Computed values

[r²SCAN+D4, averaged at 300 K] Si2IBr (P3m1): average hole effective mass = 1.05 m0